DFT results

Q: What does vdW-DF-cx give for F3O3SbSe (P-1, #2)?
A: The total magnetic moment per atom is 0.00 μB/atom.